First-principles data

## trigonal ordered PtS1.5Te0.5 [No. 156], nitrogen atom occupying a sulfur lattice site (site 2 of 3), 1 out of 12
vdW-DF-C09 results
remark: doubtful: it includes the strain energy of another functional's geometry
energy of substitution: 3.2 eV

## monoclinic ordered Hf0.5Zr0.5S2 [No. 11]
PBE+D3(BJ) results
formation enthalpy: -1.7 eV per atom